When Ni₅Cr [P4/mmm, #123] is calculated with r²SCAN (remark: doubtful), the E_form is 0.08 eV atom⁻¹.
When Mn₃MoSe₄ [P-43m, #215] is calculated with r²SCAN (remark: doubtful), the E_form is -0.66 eV atom⁻¹.